BCl3 adsorbed on Pt(111), with a quarter layer of O in fcc hollows (2×2), coverage 0.94 per nm², intact by rev-vdW-DF2 (remark: partly dissociated, with a bond stretched by over 18%; a bond of the surface opens) → d_min(B_ads-O_surf) 1.34 Å